Computed values

HSE03 run on TiRh3 (space group Pm-3m), +1.5% uniaxial strain along [111] finished: softest optical mode frequency at q = 0 (negative if unstable) = 159.0 cm⁻¹
r²SCAN run on Be3ZnCd2S4Se2 (space group P1) finished: ρ = 4.344 g/cm³, mean distance to the closest neighbouring atom = 2.230 Å, lattice parameter a = 6.110 Å, cell length b = 6.541 Å, c = 6.627 Å, Be–neighbour distance averaged over the 4 closest atoms = 2.164 Å
vdW-DF3-opt2 run on Au (space group R-3m) finished: mean density of states in a window of roughly ±0.2 eV centred on EF = 0.293 states/eV per atom, average vF = 12.86 10⁵ m/s
SCAN run on Si2GeSn (space group P3m1) finished: mean density of states in a window of roughly ±0.2 eV centred on EF = 0.084 states/eV per atom